Computed values

| formula | case | method | remark | log10[k(250 °C)/s⁻¹] for the adsorbed precursor state reacting |
|---|---|---|---|---|
| native oxide of tungsten, modeled as amorphous WO3 with 4.1 OH per nm² | reaction Ru(acac)2(CO)2 → Ru(acac)(CO)2* + acac* (Ru(acac)2(CO)2 = bis(acetylacetonato)dicarbonylruthenium), 1.46 nm² periodic slab, gas held at 10 Pa | transition-state theory on optB88-vdW//r2SCAN+rVV10 | r2SCAN+rVV10 missed its lab check on sticking probabilities; one patch of a glass that a learned potential made; with estimated vibrations | -9.1 |
| Mo(110) (clean surface) | reaction [C5H4N]* + Hf(NMe2)4 → NMe2* + [C5H4N]Hf(NMe2)3* (Hf(NMe2)4 = tetrakis(dimethylamido)hafnium) at a full inhibitor layer of pyridine (bound by pyridine → C5H4N* + ½ H2; 4.6 per nm²), 1.54 nm² periodic slab, gas held at 10 Pa | transition-state theory on optB88-vdW//r2SCAN+rVV10 | not checked against measurements; a structure isn't fully relaxed; from a constrained structure, not a true saddle; with estimated vibrations | -28.5 |
| Cu(111) (clean surface) | reaction HfCpCl3 → Hf(C5H5)Cl2* + Cl* (HfCpCl3 = trichloro(cyclopentadienyl)hafnium) at a full inhibitor layer of acetylacetone (enol) (bound by Hacac → C5H7O2* + ½ H2; 2.7 per nm²), 1.48 nm² periodic slab, gas held at 10 Pa | transition-state theory on rev-vdW-DF2//r2SCAN+rVV10 | not checked against measurements; a higher saddle may lie on the way; the inhibitors move aside, over an unknown barrier; with estimated vibrations | 1.6 |
| Cl-terminated Si(100)-(2×1), one Cl per surface dimer atom | reaction Si2H6 → SiH2(SiH3)* + H* (opening one of the surface's Si-Si bonds), 1.18 nm² periodic slab, gas held at 10 Pa | transition-state theory on rev-vdW-DF2//r2SCAN+rVV10 | this method missed its lab check on sticking probabilities; a higher saddle may lie on the way; a lower, reacted state exists; with estimated vibrations | -8.3 |